Computed values

crystal  system  theory  remark  core-level Ga 2p binding-energy shift (relative to its element's mean in the defect-free film) [eV]
low-density a-InGaZnO4 (ρ = 5.53 g/cm³)  Ga atom (neighbours O at 1.82, 1.83 and 1.87 Å; H at 1.64 Å; nearest metal Ga at 3.11 Å; 1.64 Å from the defect) at an O vacancy holding two H (charge 0; as two H on metals; the missing O was bonded to 3 In and 1 Ga; nearest metals Ga at 1.9 Å, In at 2.3 Å, In at 2.4 Å, In at 2.8 Å and In at 3.6 Å)  r2SCAN ΔSCF  not checked against measurements; a learned potential made the glass; includes a lasting rearrangement of the glass  -0.11